Calculated properties

Formula; Symmetry; Case; Functional; Remark; Result
AlAs; F-43m; recoiling As atom, bonded to 4 Al, 144-atom cell at 0 K, kicked about 3° off [110], 33° from pointing at a bonded neighbour, on a line that passes 0.2 Å from the As atom 4.0 Å ahead, one trajectory after a recoil of 32.6 eV; HSE06 on r2SCAN geometries; not checked against measurements; energy stored in the relaxed damage 5.85 eV
BN (boron nitride); -; PKA on the N sublattice, h-BN structure, bonded to 3 B, 192-atom cell, 0 K, r2SCAN+rVV10 lattice parameters, PKA direction [-0.1 -0.52 0.62 1] in four-index notation, 77° off-bond, 1.2 Å impact parameter on the B atom 3.0 Å ahead, individual trajectory, recoil energy 24.8 eV; HSE06 on r2SCAN geometries; not checked against measurements; energy stored in the relaxed damage 9.41 eV
AlSb (aluminum antimonide); No. 216; PKA on the Al sublattice, PKA coordinated by 4 Sb, 144-atom supercell, 0 K, recoil direction [-1 0.15 0.55], 46° from the direction to a bonded neighbor, impact parameter 1.2 Å with the Sb atom 5.0 Å ahead, single trajectory, PKA energy 20.6 eV; PBEsol on r2SCAN geometries; not checked against measurements; energy stored in the relaxed damage 3.81 eV
Si2N2O (disilicon dinitride oxide); -; PKA on the N sublattice, sinoite phase, lattice parameters c < b < a, knock-on atom bound to 3 Si, supercell of 200 atoms at 0 K, launched in the [-0.17 1 -0.64] direction, 54° from head-on toward a bonded neighbour, Si atom 1.0 Å ahead and 1.4 Å off the launch line; r2SCAN molecular dynamics; not checked against measurements; energy stored in the relaxed damage (after a recoil of 17.2 eV) 7.34 eV
WS2 (tungsten disulfide); -; PKA on the S sublattice, 2H, struck atom bonded to 3 W, 150-atom supercell, T = 0 K, r2SCAN+rVV10 lattice, kick direction near 3° off [0001], 47° from pointing at a bonded neighbour, straight-line path 0.2 Å from the S atom 3.1 Å in front, one run after a 35.7 eV kick; r2SCAN; not checked against measurements; energy stored in the relaxed damage 6.51 eV
WSe2 (tungsten diselenide); -; PKA on the W sublattice, 2H, struck atom bonded to 6 Se, 150-atom supercell, T = 0 K, r2SCAN+rVV10 lattice, kick direction near 3° off [10-10], 65° from pointing at a bonded neighbour, straight-line path 1.5 Å from the W atom 2.9 Å in front, one run after a 29.7 eV kick; HSE06 on r2SCAN geometries; not checked against measurements; energy stored in the relaxed damage 9.64 eV
GaSb (gallium antimonide); No. 216; PKA on the Sb sublattice, single 8.29 eV recoil event, 4 Ga nearest neighbours, 144-atom supercell at 0 K, initial velocity ~3° from [-1-1-1] and 3° from the vector to one of those neighbours, aimed to miss the Ga atom 2.6 Å ahead by 0.1 Å; RPBE on r2SCAN geometries; not checked against measurements; energy stored in the relaxed damage 3.14 eV
Si3N4 (silicon nitride); -; PKA on the N sublattice, β-Si3N4 lattice, threefold-axis site, 3 Si nearest neighbours, 182-atom supercell, 0 K, recoil roughly along a bond, 3° off it, toward that neighbour, 3° from the closest bond direction, 87° from the c axis, line passing 0.1 Å from the Si atom 1.7 Å ahead, one trajectory after a 51.4 eV kick; r2SCAN; not checked against measurements; energy stored in the relaxed damage 6.24 eV
Sb2Te3 (antimony telluride); -; PKA on the Te sublattice, tetradymite structure, site with 6 Sb neighbours, 140 atoms, T = 0 K, r2SCAN+rVV10 lattice, knock-on along [0.09 0.91 -1 -0.23] at 41° to the closest bond direction, path passing 0.9 Å from the Te atom 4.3 Å ahead, one run, E_PKA = 17.2 eV; r2SCAN; not checked against measurements; energy stored in the relaxed damage 3.42 eV